First-principles data

Crystal, Case, Functional, Distance between the Cu-Cu neighbours that the load stretches most (at the highest stress) [Å], "Radius of the largest void, to the nearest nucleus (at the highest stress) [Å]", Largest lateral slip between neighbouring atoms (at the highest stress) [Å]
substitutional Pb at the Σ5(210)[001] symmetric tilt grain boundary in fcc Cu, "one Pb atom per 0.14 nm² of boundary, pulled along its normal at 0 K with the lateral lattice held, 30-site bicrystal 3.6 Å across at its narrowest with boundaries 12 Å apart, strain counted from the clean bicrystal's length", r²SCAN, 4.04, 2.4, 0.2